[DFT (r2SCAN)] Cu3InY4 (Pmm2): average Bader charge of Y = 1.49 e, average Bader charge of Cu = -1.48 e, average Bader charge of In = -1.53 e
[r2SCAN+rVV10] CeKTe2 (R-3m): average Bader charge of K = 0.80 e, average Bader charge of Ce = 1.72 e, average Bader charge of Te = -1.26 e
[DFT (r2SCAN)] Ca2NbO6Ru (P2_1/m): average Bader charge of Ca = 1.60 e, average Bader charge of Ru = 1.57 e, average Bader charge of Nb = 2.78 e, average Bader charge of O = -1.26 e
[DFT (r2SCAN)] PtScSr (P4/nmm): average Bader charge of Sr = 1.27 e, average Bader charge of Sc = 1.48 e, average Bader charge of Pt = -2.74 e
[DFT (r2SCAN)] AgAl2Ba (Cmcm): average Bader charge of Ba = 1.19 e, average Bader charge of Ag = -2.08 e, average Bader charge of Al = 0.44 e
[DFT (r2SCAN)] Y2Cd3Pb3 (Pmmm): average Bader charge of Y = 1.53 e, average Bader charge of Cd = -0.32 e, average Bader charge of Pb = -0.71 e
[DFT (r2SCAN)] Ru3Ti5 (P4/mmm): average Bader charge of Ti = 1.00 e, average Bader charge of Ru = -1.64 e
[r2SCAN+rVV10] F2KO2 (C2/m): average Bader charge of K = 0.89 e, average Bader charge of O = 0.20 e, average Bader charge of F = -0.64 e
[DFT (r2SCAN)] Cu2InMg8 (C2/m): average Bader charge of Mg = 1.28 e, average Bader charge of Cu = -3.74 e, average Bader charge of In = -2.76 e
[DFT (r2SCAN)] Na2NpO7Te (Ama2): average Bader charge of Na = 0.90 e, average Bader charge of Np = 2.89 e, average Bader charge of Te = 3.49 e, average Bader charge of O = -1.17 e
[DFT (r2SCAN)] FeNiPdPt (I-4m2): average Bader charge of Fe = 0.84 e, average Bader charge of Ni = 0.23 e, average Bader charge of Pd = -0.31 e, average Bader charge of Pt = -0.76 e
[r2SCAN+U] F8Na2Np (I4/mmm): average Bader charge of Na = 0.92 e, average Bader charge of Np = 3.22 e, average Bader charge of F = -0.63 e
[DFT (r2SCAN)] AgAlCa (P-62m): average Bader charge of Ca = 1.35 e, average Bader charge of Ag = -1.57 e, average Bader charge of Al = 0.22 e
[r2SCAN+rVV10] Ba5Bi5Ga2 (C2/m): average Bader charge of Ba = 1.23 e, average Bader charge of Ga = -0.27 e, average Bader charge of Bi = -1.12 e
[DFT (r2SCAN)] ZrTiRu (Cmcm): average Bader charge of Zr = 1.19 e, average Bader charge of Ti = 0.71 e, average Bader charge of Ru = -1.91 e
[DFT (r2SCAN)] Ba2O4Si (Pnma): average Bader charge of Ba = 1.61 e, average Bader charge of Si = 3.28 e, average Bader charge of O = -1.63 e
[r2SCAN+rVV10] Ga2I6NaSc (R3): average Bader charge of Na = 0.87 e, average Bader charge of Sc = 1.80 e, average Bader charge of Ga = 0.57 e, average Bader charge of I = -0.64 e
[DFT (r2SCAN)] La2Pt4GaAl (P-3m1): average Bader charge of La = 1.65 e, average Bader charge of Pt = -1.42 e, average Bader charge of Ga = 0.55 e, average Bader charge of Al = 1.85 e
[DFT (r2SCAN)] Mg2Pd3 (P4/mmm): average Bader charge of Mg = 1.59 e, average Bader charge of Pd = -1.06 e
[r2SCAN+rVV10] ClY (R-3m): average Bader charge of Cl = -0.80 e
[DFT (r2SCAN)] marcasite-type FeSe2: average Bader charge of Fe = 0.63 e, average Bader charge of Se = -0.31 e
[DFT (r2SCAN)] MnNbRhSe4 (Cm): average Bader charge of Mn = 1.13 e, average Bader charge of Rh = 0.03 e, average Bader charge of Nb = 1.60 e, average Bader charge of Se = -0.69 e
[r2SCAN+U] F12Mn4Na3 (Im-3): average Bader charge of Na = 0.91 e, average Bader charge of Mn = 1.77 e, average Bader charge of F = -0.82 e
[DFT (r2SCAN)] C3N6Yb2 (R-3c): average Bader charge of Yb = 2.12 e, average Bader charge of C = 1.82 e, average Bader charge of N = -1.62 e